DFT results

Task: estimate the r2SCAN result for FeMoNiPt (I-4m2).
Answer: Vzz(Mo) 2.90 ×10²¹ V/m², absolute value of the nuclear quadrupole coupling constant of molybdenum 1.54 MHz and position of the highest-frequency peak in the molybdenum NQR spectrum 0.463 MHz